First-principles data

crystal & space group & functional & remark & magnetic moment [Bohr magnetons per atom] \\
\hline
zinc selenite & Pnma & r²SCAN+rVV10 & - & 0.0 \\
PbInPSe & P3m1 & rev-vdW-DF2 & - & 0.0 \\
Os$_2$B$_3$ & Cmcm & r2SCAN meta-GGA & - & 0.0 \\
CsInCl4 & P42/nmc & optB86b-vdW & - & 0.0 \\
Ca$_4$SbBr$_5$ & Immm & r²SCAN+rVV10 & - & 0.0 \\
Sc$_{16}$O$_{21}$ & P-1 & r2SCAN meta-GGA & - & 0.0 \\
Ag$_2$BaS$_2$ & I4$_1$/amd & r2SCAN meta-GGA & - & 0.0 \\
CaY2S3 & P-3m1 & r2SCAN meta-GGA & - & 0.0 \\
Ru$_2$H & P-31m & r2SCAN meta-GGA & - & 0.0 \\
AlSiS$_4$ & I-4 & r2SCAN meta-GGA & - & 0.2 \\
CuK$_2$BAs$_2$ & C2/m & r²SCAN+rVV10 & - & 0.0 \\
In$_2$P$_2$O$_7$ & P2$_1$/c & r2SCAN meta-GGA & - & 0.0 \\
Pd2GeSiSe2 & Pc & r²SCAN+rVV10 & - & 0.0 \\
TiSnO4 & Pc & r²SCAN+rVV10 & - & 0.0 \\
niobium dioxide bromide & Ama2 & r²SCAN+rVV10 & - & 0.0 \\
antimony pentafluoride & I4/m & r2SCAN meta-GGA & - & 0.0 \\
NbO$_4$Cl & Cm & r²SCAN+rVV10 & - & 0.0 \\
strontium digallide & P6/mmm & r2SCAN meta-GGA & - & 0.0 \\
ErSc3O6 & R3 & r2SCAN meta-GGA & 4f moments left out & 0.0 \\
Lu$_3$Ge$_2$F$_{17}$ & P-1 & r2SCAN meta-GGA & - & 0.0 \\
MnCo$_3$O$_4$ & Cmmm & r²SCAN+U & - & 0.0 \\
GaSiS & R-3m & r²SCAN+rVV10 & - & 0.0 \\
lithium zinc vanadate & P2$_1$ & r2SCAN meta-GGA & - & 0.0 \\
InNi$_2$Y$_2$ & Cmmm & r2SCAN meta-GGA & - & 0.0 \\
TcNb$_3$H$_8$ & Pm-3m & r2SCAN meta-GGA & - & 0.0 \\
ZrNb3C4 & Pm-3m & r2SCAN meta-GGA & - & 0.0 \\
KNaCl2 & Imma & r²SCAN+rVV10 & - & 0.0 \\
In$_4$CsAs$_2$ & I4/mmm & r2SCAN meta-GGA & - & 0.0 \\
ReO$_2$F & Imma & vdW-DF-cx & - & 0.0 \\
ZrOSe & P2$_1$3 & r2SCAN meta-GGA & - & 0.0 \\
Cs$_3$H$_3$S$_2$ & C2 & r2SCAN meta-GGA & - & 0.0 \\
AlYbSi & Cmcm & r2SCAN meta-GGA & - & 0.0 \\